DFT results

MS2 run on BaGa3In in I4mm, no. 107 finished: average DOS within approximately ±0.2 eV of the Fermi level = 0.317 states/eV per atom
GGA-PBEsol run on RbBrF2 in P6_3/mmc, no. 194, -1% biaxial strain parallel to (0001) finished: E_strained − E_unstrained = 0.387 meV per atom, half-trace of the in-plane stress tensor (compression negative) = -0.183 GPa
PET-OMAD-S (machine-learned potential) run on V3Ag in Cmmm finished: V/N = 13.9 Å^3/atom
PET-MAD-S 1.6+D3(BJ) (machine-learned potential) run on ZnGa2GeN4 in I-42m, no. 121 finished: isotropic average of the lattice thermal conductivity tensor at 300 K = 93.97 W/mK, lattice thermal conductivity perpendicular to the c axis at 300 K = 93.68 W/mK, c-axis phonon thermal conductivity κph at T = 300 K = 94.54 W/mK, average κL at 300 K (isotopically pure) = 106.1 W/mK
r²SCAN run on InHfZn in I4mm, no. 107 finished: volumetric mass density = 10.29 g/cm^3, average nearest-neighbor distance ⟨dNN⟩ = 2.867 Å, cell length a = 3.150 Å, c lattice constant = 11.67 Å, ⟨d⟩ from the In site to its 12 NNs = 3.059 Å
QSGW run on ZrRhSb in F-43m finished: calculated energy band gap = 1.58 eV
GGA-PBEsol run on Ca2MgSi3 in R-3m, no. 166 finished: stiffness matrix element C33 = 157.6 GPa, stiffness matrix element C44 = 38.90 GPa, free-carrier plasma energy averaged over all directions = 5.434 eV, unscreened plasma energy in the basal plane = 6.296 eV, Drude plasma energy ħω_p along the c axis = 3.049 eV, bulk resistivity × MFP, directional mean = 14.96 10⁻¹⁶ Ω m²
HSE run on TiSi4C5 in I-4 finished: min. optical phonon freq. at Γ (imag. as negative) = 300.1 cm⁻¹